* trigonal In3AlPN3 (space group No. 156): LDA formation energy from the elements -0.34 eV atom⁻¹